First-principles data

When Pd substituting for Ni in HNiOCl (space group Cm) (1 in 9) is calculated with DFT (r2SCAN) (remark: doubtful: it includes the strain energy of another functional's geometry), the substitutional energy is 1.93 eV. We ran r²SCAN+D3(BJ) on neutral antisite scandium on the bismuth sublattice (site 2 of 2) in Bi2 Na1 O6 Sc1 (space group R3, rhombohedral) (relative to the pure elements, supercell of 30 atoms) and found that its formation enthalpy is -6.16 eV. When a neutral sulfur vacancy (site 5 of 5) in Cd1 S1 (space group R3m, rhombohedral) (40-atom host supercell) is calculated with hybrid DFT (HSE06), the theoretical largest eigenvalue gap in the neighborhood of the Fermi level is 1.750 eV and the theoretical energy separation between the highest filled and lowest empty states is 1.750 eV. Measurements on undoped Cd1 S1 (P63mc) find a band gap of 2.4 eV (bulk). We ran DD-RSH-CAM on Al6As5Sb (space group Pmm2) and found that its theoretical largest eigenvalue gap in the neighborhood of the Fermi level is 1.563 eV and its theoretical energy separation between the highest filled and lowest empty states is 1.563 eV.